DFT results

FePt12In3 (P4/mmm), neutral Pt vacancy (site 1 of 5), 32-atom supercell, elemental reference states
functional: PET-OMat-S (machine-learned potential)
formation energy: 1.5 eV

Pd5SnSe (P4/mmm), neutral Se-on-Pd antisite (12-fold site), 28-atom cell, from the pure elements
functional: HSE06
remark: doubtful: it includes the strain energy of another functional's geometry
formation energy: 1.7 eV

CaAgBi (Cmc21), neutral Ag vacancy, 24-atom supercell, elemental reference states
functional: PBEsol
formation energy: 0.2 eV

Ti2MoCo9 (R3m), neutral Co vacancy (site 1 of 3), 36-atom supercell, elemental reference states
functional: r2SCAN
formation energy: 1.8 eV

MnCo2Ga4 (P4/mmm), neutral Mn vacancy, 28-atom supercell, elemental reference states
functional: r2SCAN+rVV10
remark: doubtful: it includes the strain energy of another functional's geometry
formation energy: 0.9 eV

W2RuPt (I4/mmm), neutral Pt vacancy, 32-atom supercell, elemental reference states
functional: PET-OMat-S (machine-learned potential)
formation energy: 4.1 eV

TiFe3Al2 (P4/mmm), neutral Al vacancy, 24-atom supercell, elemental reference states
functional: SevenNet-0 (machine-learned potential)
formation energy: 3.4 eV

TaMoS2Te2 (Pm), neutral Mo self-interstitial, 24-atom supercell, elemental reference states
functional: HSE06
remark: doubtful: it includes the strain energy of another functional's geometry
formation energy: 1.1 eV

Nb6Mo5Rh (C2/m), neutral Nb vacancy (next to 6 Mo and 2 Rh), 24-atom supercell, elemental reference states
functional: PBEsol
formation energy: 4.2 eV

PbSn4Se5 (C2/m), neutral Pb-on-Se antisite (next to 2 Pb and 4 Sn), 30-atom cell, from the pure elements
functional: HSE06
remark: doubtful: it includes the strain energy of another functional's geometry
formation energy: 2.3 eV

CsAg3F6 (P1), neutral Ag interstitial, 30-atom cell, from the pure elements
functional: SevenNet-0 (machine-learned potential)
formation energy: -0.2 eV

Cr2TiO4 (Fddd), neutral Cr vacancy, 28-atom supercell, elemental reference states
functional: r2SCAN+rVV10
remark: doubtful: it relaxed to a cell whose proportions differ from the given one's by over 8%
formation energy: 1.7 eV

MgCd6Se3Te4 (R3m), neutral Te vacancy (site 3 of 4), 42-atom cell, from the pure elements
functional: PBEsol
formation energy: 2.4 eV

CoAu3Al6 (P3m1), neutral Co-on-Au antisite (next to 7 Al), 40-atom cell, from the pure elements
functional: r2SCAN+rVV10
remark: doubtful
formation energy: -0.6 eV

HfTiTe4 (P-3m1), neutral Hf vacancy, 36-atom supercell, elemental reference states
functional: mBEEF
remark: doubtful: it includes the strain energy of another functional's geometry
formation energy: 4.8 eV

SnGe6Si9 (Pm), neutral Sn-on-Si antisite (site 2 of 9), 32-atom supercell, elemental reference states
functional: SOGGA
remark: doubtful: it includes the strain energy of another functional's geometry
formation energy: 0.4 eV

Au4Ag7 (P-6m2), neutral Au vacancy (11-fold site), 33-atom cell, Au-rich
functional: r2SCAN
remark: doubtful
formation energy: 0.6 eV

Au5Ag2Cu (C2/m), neutral Ag-on-Au antisite (next to 8 Au and 4 Cu), 32-atom supercell, elemental reference states
functional: PET-OMat-S (machine-learned potential)
formation energy: 0.0 eV

Y3PdZn3Si2 (P31m), neutral Si vacancy, 27-atom supercell, elemental reference states
functional: r2SCAN+D3(BJ)
formation energy: 2.4 eV

CaRh4P3 (P4/mmm), neutral P vacancy (8-fold site), 32-atom supercell, elemental reference states
functional: PET-OMat-S (machine-learned potential)
formation energy: 3.1 eV

Pb3CdSn2S6 (P-1), neutral Cd-on-Sn antisite, 36-atom supercell, elemental reference states
functional: PET-OMat-S (machine-learned potential)
formation energy: 0.0 eV

Al6As5Sb (C222), neutral As vacancy (site 2 of 3), 24-atom supercell, elemental reference states
functional: r2SCAN
formation energy: 4.3 eV

RuRhAlSi (F-43m), neutral Al-on-Si antisite, 32-atom cell, from the pure elements
functional: vdW-DF-cx
remark: doubtful: it includes the strain energy of another functional's geometry
formation energy: -0.9 eV

Zr5TaGe4 (P4/m), neutral Ge self-interstitial, 30-atom supercell, elemental reference states
functional: LAK
remark: doubtful: it includes the strain energy of another functional's geometry
formation energy: 1.1 eV

ScSbSe2Te (P1), neutral Sc vacancy (next to 3 Se and 3 Te), 30-atom cell, from the pure elements
functional: r2SCAN+D3(BJ)
formation energy: 4.9 eV

In2Al2N3P (Pm), neutral P vacancy (next to 2 Al and 2 In), 32-atom cell, from the pure elements
functional: OFR2
remark: doubtful: it includes the strain energy of another functional's geometry
formation energy: 0.9 eV

La5Ag2Zn (I4/mcm), neutral La vacancy (14-fold site), 32-atom supercell, elemental reference states
functional: vdW-DF3-opt1
remark: doubtful: it includes the strain energy of another functional's geometry
formation energy: 1.6 eV

TiHfTaSe6 (P3m1), neutral Se vacancy (site 4 of 6), 36-atom supercell, elemental reference states
functional: r2SCAN+D3(BJ)
formation energy: 2.6 eV

CoPd2Ni9 (P4/mmm), neutral Pd vacancy, 48-atom supercell, elemental reference states
functional: PET-OMat-S (machine-learned potential)
formation energy: 1.6 eV

InAl3P2As2 (P3m1), neutral Al-on-In antisite, 72-atom supercell, elemental reference states
functional: LDA
remark: doubtful: it includes the strain energy of another functional's geometry
formation energy: -0.7 eV

CoGa2Al6 (P31m), neutral Ga vacancy, 54-atom supercell, elemental reference states
functional: PBEsol
remark: doubtful
formation energy: 1.6 eV

LaZn2Al2 (I4/mmm), neutral La self-interstitial, 25-atom supercell, elemental reference states
functional: LDA
remark: doubtful: it includes the strain energy of another functional's geometry
formation energy: 5.5 eV